DD-RSH-CAM predicts that Ag₂Ga₂S₃Te (C2) (-3% isotropic strain within the (001) plane) has a calculated smallest direct gap of 2.406 eV.